Calculated properties

PBE0 predicts that NaLiGe₂Ta₂O₁₀ in No. 5 (remark: doubtful: it includes the strain energy of another functional's geometry) has a mixing enthalpy with respect to C2/c NaGeTaO₅ and C2/c LiGeTaO₅ of 22.51 meV/atom.